TASK run on C on Si's site near the interface of nitrided SiO2 on the polar faces of 4H-SiC, depth 2.7 Å in a-SiO₂ from interface 2, C-face 4H-SiC(000-1)/nitrided SiO₂, site bound to 4 O (remark: one site in one model; shallow levels aren't counted) finished: stable charge across the gap of 4H-SiC = 0.00 e